Calculated properties

Formula & System & Functional & Remark & Result \\
\hline
gaseous AsMe2(NEt2) & name: (diethylamino)dimethylarsine & G0W0@ωB97X-D3(BJ)//ωB97X-D3(BJ) & - & E$_B$ of occupied level 13 (numbered from the HOMO, degenerate levels grouped) 17.7 eV; E$_B$ of occupied level 14 (numbered from the HOMO, degenerate levels grouped) 19.2 eV \\
gaseous SOCl & name: chlorooxosulfur & G0W0@ωB97X-D3(BJ)//ωB97X-D3(BJ) & not checked against measurements & E$_B$ of occupied level 13 (numbered from the HOMO, degenerate levels grouped) 21.7 eV; E$_B$ of occupied level 14 (numbered from the HOMO, degenerate levels grouped) 26.8 eV; E$_B$ of occupied level 15 (numbered from the HOMO, degenerate levels grouped) 32.8 eV; E$_B$ of occupied level 16 (numbered from the HOMO, degenerate levels grouped) 33.5 eV \\